DFT results

Within r2SCAN+rVV10, Mo(C6H6)2 adsorbed on a full inhibitor layer of aniline (bound by aniline → C6H6N* + ½ H2; 2.7 per nm²), less one molecule per cell, on bare W(110) (1.48 nm² cell) is found to have a d_min(C_molecule–W_surface) of 2.41 Å, a d_min(H_molecule–W_surface) of 1.96 Å, a precursor Mo height above the top non-hydrogen atom of the undisturbed layer of 1.9 Å and a net Bader charge of the adsorbed molecule of -0.69 e.